DFT results

At the DFT-PBEsol level, a sheet of IrMoO4 shows a lattice parameter along the a axis of 3.003 angstrom, a b of 4.742 angstrom, an average distance from each atom to its closest neighbor of 2.018 angstrom and a height difference Δz between the highest and lowest atoms of 2.450 angstrom.